Calculated properties

At the PBEsol level, a neutral Cs vacancy in CsAgZrF6 (P312) (54-atom cell) shows a net spin magnetic moment per cell of 1 μ_B and a largest single-site spin moment (m$_{max}$) of 0.123 μ_B.

At the MACE-MPA-0 (machine-learned potential) level, tetragonal Al$_5$Co$_4$Cu (P4/mmm) shows a stiffness matrix element C44 of 121.7 GPa, a Poisson's ratio ν$_H$ in the Hill approximation of 0.274, a longitudinal wave speed c$_L$ in a polycrystal of 7.024 km/s, a speed of sound (shear waves, polycrystal) of 3.922 km/s and a Debye temperature Θ$_D$ from the average sound velocity of 570.3 K.

At the HSE06 level, a neutral strontium monovacancy in tetragonal As$_2$Cu$_4$Sr (P4$_2$/mnm) (28 atoms per supercell) shows a mean density of states in a window of roughly ±0.4 eV centred on E$_F$ of 0.202 states/eV per atom.

At the HSE06 level, the (110) facet of tetragonal InPt$_2$Sc (P4/mmm) (12.1 Å thick film) shows a calculated E$_{gap}$ of 0.00 eV.

At the PBEsol level, an iridium-for-platinum substitution (site 1 of 2) in tetragonal Co$_4$PdPt$_3$ (P4/mmm) (8.33% Ir-doped) shows a mean density of states in a window of roughly ±0.4 eV centred on E$_F$ of 1.217 states/eV per atom, a spin polarisation near the Fermi level of -52.43 %, a net spin magnetic moment per cell of 35.74 μ_B and a largest single-site spin moment (m$_{max}$) of 1.911 μ_B.

According to PBEsol, the (001) surface of Ti2Te3 (C2/m) (17.3 Å film) has a surface energy of 0.54 J/m².

At the vdW-DF level, monoclinic Ga$_2$InP$_2$Sb (Cm) (remark: doubtful: it includes the strain energy of another functional's geometry) shows an E$_{form}$ of -0.22 eV/atom.

At the rVV10 level, Ca2CdI6 (C2/m) shows a calculated E$_{gap}$ of 1.98 eV.

At the r2SCAN+SOC level, the (100) facet of tetragonal Cu$_3$Sn (I4/mmm) (7.7 Å thick film) (remark: doubtful) shows a mean density of states in a window of roughly ±0.2 eV centred on E$_F$ of 0.411 states/eV per atom.

According to vdW-DF-cx, the (110) facet of orthorhombic ordered Hf$_{0.5}$Ti$_{0.5}$Se$_2$ (Imma) (7.7 Å thick film) (remark: doubtful: it includes the strain energy of another functional's geometry) has a surface energy of 0.64 J/m².

According to r2SCAN, the (101) facet of tetragonal BCoMg (P4/nmm) (11.9 Å thick film) has a mean density of states in a window of roughly ±0.2 eV centred on E$_F$ of 0.392 states/eV per atom.

According to LDA, Pd substituting for Zr in ZrS (P4/nmm) (1 in 16) (remark: doubtful: the cells may differ in a second way, such as a distortion that only some of them made, so their differences needn't come from the stated change) has a mean density of states in a window of roughly ±0.4 eV centred on E$_F$ of 0.529 states/eV per atom.

According to AM05, a nickel-for-palladium substitution (4-fold site) in tetragonal Al$_4$CuLa$_2$Pd$_3$ (P$\bar{4}$m2) (1/12 substitution) (remark: doubtful: it includes the strain energy of another functional's geometry) has a substitution energy E$_{sub}$ of 0.83 eV.

At the WC level, the (110) surface of LaScPd2 (P4/mmm) (11.9 Å film) shows a mean density of states in a window of roughly ±0.2 eV centred on E$_F$ of 0.914 states/eV per atom.

According to r2SCAN, a nitrogen-for-carbon substitution (site 3 of 5) in rhombohedral C$_5$Si$_2$Ti$_2$W (R3m) (1/20 substitution) has a substitution energy E$_{sub}$ of -2.47 eV.

According to BEEF-vdW, a sheet of Ge3Te4 (R-3m) (2 layers) (remark: doubtful) has a cleavage energy of 0.27 J/m².

According to SCAN+rVV10, the (11$\bar{2}$0) facet of rhombohedral Al$_3$As$_3$InSb (R3m) (8.4 Å thick film) has an EA of 4.09 eV.

At the HSE06 level, a neutral Cu vacancy in a sheet of CuAlTe2 (36-atom cell, from the pure elements) (remark: doubtful: it includes the strain energy of another functional's geometry) shows an E$_{form}$ of 0.73 eV.

At the PBEsol level, trigonal O$_6$PbRuTe (P312) shows a bulk modulus K of 100 GPa.

At the HSE06 level, a (001)-cut slab of Ag$_4$Cu$_5$ (≈12-Å-thick layer, film plane {531} in the underlying cubic frame) shows a calculated E$_{gap}$ of 0.00 eV.

According to PET-OMat-S (machine-learned potential), rhombohedral Hf$_3$Ta$_3$V$_2$Zr (R3) has a speed of sound (shear waves, polycrystal) of 1.656 km/s and a Debye temperature Θ$_D$ from the average sound velocity of 208.1 K.

At the HSE06 level, a (001) film of NaP (about 10 Å thick, with Cs for the outermost Na) shows a calculated E$_g$ (direct) of 0.822 eV.

According to r2SCAN, the (101) surface of MoCr8 (I4/mmm) (10.8 Å film) has an average nearest-neighbor distance of 2.334 Å, a distance between the top and bottom atomic planes of the slab of 9.640 Å and a shortest interatomic distance of 2.183 Å.

At the PBEsol+DMFT level, tetragonal MoNb$_2$Si (P4$_2$/mmc) shows a long-time d-shell moment in the paramagnet (maximum over sites) of 0.071 μ_B, a largest unscreened (instantaneous) d-shell local moment of 1.754 μ_B and a quasiparticle mass enhancement of 1.097.

According to PET-OMat-S (machine-learned potential), monoclinic Ge$_2$NiY$_2$ (C2/m) has a G$_{Hill}$ of 52.63 GPa, a Young's modulus E in the Hill approximation of 132.2 GPa, a highest phonon frequency at q = 0 for the cell used in the calculation of 247.6 cm-1, a Poisson's ratio ν$_H$ in the Hill approximation of 0.256, a longitudinal wave speed c$_L$ in a polycrystal of 5.021 km/s and a speed of sound (shear waves, polycrystal) of 2.877 km/s.

At the r2SCAN+SOC level, the (100) facet of tetragonal AgAlHg$_2$S$_4$ (I$\bar{4}$2m) (8.6 Å thick film) (remark: doubtful: it includes the strain energy of another functional's geometry) shows a surface energy of 0.39 J/m².

At the r2SCAN level, a zirconium-for-titanium substitution in tetragonal Nb$_5$Ta$_2$Ti (I4/mmm) (1/4 substitution) shows a mean density of states in a window of roughly ±0.4 eV centred on E$_F$ of 1.456 states/eV per atom.

According to MEAM (force field), TiPd8 (I4/mmm) has a G$_{Hill}$ of 50.87 GPa, a Young's modulus E in the Hill approximation of 140.1 GPa, a stiffness matrix element C11 of 268.6 GPa, a stiffness matrix element C12 of 127.2 GPa, a stiffness matrix element C13 of 171.2 GPa and a stiffness matrix element C33 of 226.7 GPa.

According to PBEsol, a neutral iodine self-interstitial in rhombohedral AsIRa$_2$ (R$\bar{3}$m) (pure-element reservoirs, 28-atom supercell) has an E$_{form}$ of -0.27 eV.

At the r2SCAN level, the (11-20) surface of Ta2RuCoSi2 (R-3m) (5.9 Å film) shows an average nearest-neighbor distance of 2.416 Å, a distance between the top and bottom atomic planes of the slab of 3.913 Å and a shortest interatomic distance of 2.367 Å.

At the r2SCAN level, the (010) surface of RbCo3O6 (C2/m) (8.4 Å film) shows a valence band maximum below the vacuum level of 5.75 eV.

According to PBEsol, the (10$\bar{1}$0) facet of hexagonal BaCu$_2$In (P6$_3$/mmc) (3.9 Å thick film) has a work function of 3.33 eV.